Simulation summary

Formula	Symmetry	Functional	Remark	Maximum zone-center phonon frequency (no LO-TO splitting) [cm⁻¹]
Cs2TaBr6	P-3m1	MACE-MPA-0 (machine-learned potential)	without LO-TO splitting	195
SrTiIrAl	F-43m	N12	without LO-TO splitting	285
CuAg₉	Pmmm, #47	PBEsol	without LO-TO splitting	184
PdRuHf₂As₂	I4̄2d, #122	PET-MAD-S 1.6 (machine-learned potential)	without LO-TO splitting	228